DFT results

Compound & Symmetry & System & Method & Remark & Heat of formation [eV per atom] \\
\hline
Si3C & R3m & - & PET-OMat-S (machine-learned potential) & - & 0.26 \\
Pt4SSe7 & Pm & 2D sheet, layer number N = 1 & r2SCAN+D3(BJ) & - & -0.35 \\
HgZn7Se4S4 & Pm & - & PBE+D3(BJ) & doubtful: it includes the strain energy of another functional's geometry & -0.68 \\
CaCuPt4 & Cmmm & - & revPBE & - & -0.49 \\
Ce2SiGe & Pmn2_1 & - & MACE-MPA-0 (machine-learned potential) & - & -0.67 \\
BaSrHf2O6 & Amm2 & - & r2SCAN+D3(BJ) & doubtful & -3.68 \\
Hf2MnAs2 & Cm & - & PBEsol & - & -0.72 \\
GeBi2Se2Te2 & R3m & 2D sheet, layer number N = 1 & rev-vdW-DF2 & - & -0.19 \\
BaSrTi2O6 & Amm2 & - & rev-vdW-DF2 & doubtful: it includes the strain energy of another functional's geometry & -3.36 \\
NaTh3 & Pm-3m & - & r2SCAN+SOC & - & 0.41 \\
CaZn2AsSb & P3m1 & - & PBEsol & - & -0.52 \\
CdHgTe2 & P3m1 & - & rSCAN & doubtful: it includes the strain energy of another functional's geometry & -0.37 \\